{"compound": "N16PoS15F48", "space_group": "No. 8", "method": "HSE06+D3", "net magnetic moment [μB/atom]": 0.0}
{"compound": "A15 Nb3Si", "space_group": "No. 223", "method": "r2SCAN", "net magnetic moment [μB/atom]": 0.0}
{"compound": "La3Cu2", "space_group": "No. 139", "method": "r2SCAN", "net magnetic moment [μB/atom]": 0.1}
{"compound": "FeCo5", "space_group": "No. 65", "method": "r2SCAN", "net magnetic moment [μB/atom]": 2.0}
{"compound": "InAsS4", "space_group": "No. 82", "method": "r2SCAN", "net magnetic moment [μB/atom]": 0.0}
{"compound": "Y3Sc2Ga3O12 garnet", "method": "HSE06", "net magnetic moment [μB/atom]": 0.0}
{"compound": "Al2SnO5", "space_group": "No. 63", "method": "HSE06", "net magnetic moment [μB/atom]": 0.0}
{"compound": "NaMgAu5", "space_group": "No. 119", "method": "r2SCAN", "net magnetic moment [μB/atom]": 0.0}
{"compound": "Ni5(SeO3)4Br2", "space_group": "No. 2", "method": "r²SCAN+U", "net magnetic moment [μB/atom]": 0.0}
{"compound": "Ti7In3", "space_group": "No. 12", "method": "r2SCAN", "net magnetic moment [μB/atom]": 0.0}
{"compound": "SrRh2Ga2", "space_group": "No. 70", "method": "r2SCAN", "net magnetic moment [μB/atom]": 0.0}
{"compound": "Sr2BiVO6", "space_group": "Cmc21", "method": "r2SCAN", "net magnetic moment [μB/atom]": 0.0}
{"compound": "NaMoO2(AsO4)", "space_group": "No. 33", "method": "r2SCAN", "net magnetic moment [μB/atom]": 0.0}
{"compound": "LaPt8", "space_group": "No. 139", "method": "r2SCAN", "net magnetic moment [μB/atom]": 0.0}
{"compound": "SbSe2", "space_group": "No. 12", "method": "HSE06+D3", "net magnetic moment [μB/atom]": 0.0}
{"compound": "AgAlP2Se6", "space_group": "C2", "method": "HSE06+D3", "net magnetic moment [μB/atom]": 0.0}
{"compound": "Sr2Mg3Al", "space_group": "No. 194", "method": "r²SCAN+rVV10", "net magnetic moment [μB/atom]": 0.0}
{"compound": "Zr3RuSi3", "space_group": "No. 62", "method": "r2SCAN", "net magnetic moment [μB/atom]": 0.0}
{"compound": "AgGe3S8F48", "space_group": "No. 12", "method": "r²SCAN+rVV10", "remark": "the magnetic order is undecided", "net magnetic moment [μB/atom]": 0.0}
{"compound": "Ga17SbO18(AsO4)6", "space_group": "No. 1", "method": "r²SCANh", "net magnetic moment [μB/atom]": 0.0}
{"compound": "TaMn2Al5", "space_group": "No. 139", "method": "r2SCAN", "net magnetic moment [μB/atom]": 0.6}
{"compound": "tellurantimony (Sb2Te3)", "method": "r²SCAN+D4", "net magnetic moment [μB/atom]": 0.0}
{"compound": "Bi3InTe6", "space_group": "No. 160", "method": "r²SCAN+rVV10", "net magnetic moment [μB/atom]": 0.0}
{"compound": "AgCu2PSe4", "space_group": "No. 121", "method": "r²SCAN+rVV10", "net magnetic moment [μB/atom]": 0.0}